Simulation summary

The etch step (*CH2)SiF(CH3)2 + HCl(g) → *CH3 + SiClF(CH3)2(g) (HCl breaking the last Si-C back bond) on OH-terminated SiO2(101) (α-cristobalite, single silanols, 4.9 OH nm⁻²) (lateral cell size: 1.63 nm²) was studied in HSE06-D3(BJ)//r2SCAN+rVV10, where its E_LUMO − E_vac of the slab (after the step, any gaseous product desorbed) equals -1.27 eV. Within HSE06-D3(BJ)//r2SCAN+rVV10, the reaction O-GaMe2* + H2O → O-GaMe(OH)* + CH4 (co-reactant's ligand exchange; following O-H* + GaMe3 → O-GaMe2* + CH4; the grafted Ga is bonded to one O and one OH of the surface) on α-Al2O3(0001) hydroxylated to 15.3 bridging OH/nm² (computational cell spanning 1.37 nm^2) is found to have a vacuum-referenced LUMO level of the slab after the step and desorption of any gaseous product of -1.07 eV. The reaction Si-H* + Mg(EtCp)2 → Si-Mg(EtCp)* + EtCpH (ligand exchange on a hydrogen-ended surface) on Si(100)-(2×1), with one H on each dimer atom (1.18 nm² cell) was studied in HSE06-D3(BJ)//r2SCAN+rVV10 (remark: its k-points omit Γ, so the gap may be too wide), where its vacuum-referenced LUMO level of the slab after the step and desorption of any gaseous product equals -3.03 eV.